First-principles data

NbF5 + In(CH3)3 → Nb(CH3)F4 + In(CH3)2F (gas-phase ligand exchange) | PBE0-D3(BJ)//ωB97X-D3(BJ) (remark: not checked against measurements) | enthalpy of reaction at 298 K 37.9 kJ/mol
(101) surface of α-cristobalite SiO2 with 4.9 Q³ silanols/nm², band of the Si-O stretch of OH bonded to Si (mixed with the motion of the slab's own bonds; 2 modes per cell) at the reacting site after the step O-MoCl4* + SiH4 → O-MoHCl3* + SiH3Cl (earlier: MoCl5 binds at O-H and loses Cl as HCl), slab model with a cell area of 1.6 nm² | rev-vdW-DF2 (remark: the product may have lower forms) | avg. bond length (stretching bonds) 1.635 angstrom
Co at the (21-31) twin boundary in hcp Ru, substituting for Ru, 1.07 solute atoms per nm² | r²SCAN + Landauer transport (remark: this method missed its lab check on pure metals' clean boundaries; what a magnetic solute adds depends strongly on the functional; the functionals differ on the solute's moment; may not be converged) | spin-up areal resistance 1.57 fΩ m² | RA of the spin-down channel alone 1.55 fΩ m²
polar-oriented GaN with SiO2 overlayers, added O atom (bonded to 4 Ga at 1.98 to 2.22 Å; 1.4 Å into the GaN from the interface at the Ga face (0001) of GaN) at an N vacancy with added O (charge 0; spin moment 1 μB; 1.4 Å into the GaN from the interface at the Ga face (0001) of GaN) in a stack | HSE06 hybrid DFT (remark: one small model of the interface) | net charge on O from ground-state IAO population analysis -0.71 e
the reaction NH3* + Cl* → NH2* + HCl* on Si-terminated Mo5Si3(110) | harmonic transition-state theory on rev-vdW-DF2 (remark: this method missed its lab check on barriers) | log10 of the forward rate constant in site⁻¹ s⁻¹ at 200 °C and unit coverages -2.2 | log10 of the forward rate constant in site⁻¹ s⁻¹ at 300 °C and unit coverages 0.3 | log10 of the forward rate constant in site⁻¹ s⁻¹ at 400 °C and unit coverages 2.2 | log10 of the site-normalized backward rate constant in s⁻¹ at unit coverages, 300 °C 7.8
aqueous [Ce(C3H6NO2)(H2O)6]²⁺, dodecahedral, doublet, ligand bound by 2 carboxyl O; ligand, in any protonation state: β-alaninate | B3LYP-D4/C-PCM with 12 explicit outer waters | ⟨r(Ce–O_carboxyl)⟩ 2.600 angstrom | mean Ce–O(H2O) bond length 2.563 angstrom | number of solute–outer water hydrogen bonds with the solute as donor 10 | no. of H-bonds accepted from outer H₂O 5
cubic diamond (C), magnesium-carbon pair (Mg_C–C_i), charge -1, spin 1/2, about Cs symmetry, nucleus: Mg with 11 C at 1.88 to 2.58 Å, part of the defect, 3.57 Å from the atom with the most spin | DD-PBE0 on HSE06 geometries | e²qQ/h for ²⁵Mg 19.0 MHz | spin-up minus spin-down electron count in the atom's Voronoi cell 0.001 electrons
an O vacancy near the interface of HfO2/SiO2 on Si(001), 0.8 Å into the amorphous SiO2 from interface 3, the second interface of SiO2 with HfO2, at a site bonded to 2 Hf + 1 Si, Fermi level at the VBM of Si, against O2 molecules | r2SCAN meta-GGA (remark: one site in one model; not converged with the cell's size; not checked against measurements) | formation energy, charge state +2 6.32 eV